First-principles data

Formula	Space group	Method	a-axis lattice constant [Å]	b [Å]	c lattice constant [Å]	Theoretical density [g/cm3]	Mean distance to the closest neighbouring atom [Å]	experiment
lanthanum niobate (LaNbO₄)	Cmmm	DFT (PBEsol)	7.212	7.378	3.275	5.639	2.044	LaNbO4 (monoclinic, C2/c): density 5.906 g/cm³ (powder, X-ray density, XRD unit cell)